DFT results

When a pair made of indium at a substitutional site and tin at a substitutional site (InSi–SnSi) in silicon-I (charge 0, spin 1/2, about C3v symmetry, nucleus: Si with 4 Si at 2.34 to 2.36 Å, 6.14 Å from the atom with the most spin, mean of 3 alike) is calculated with DD-PBE0 on HSE06 geometries, the site spin magnetisation (Voronoi-cell integration) is 0.026 electrons.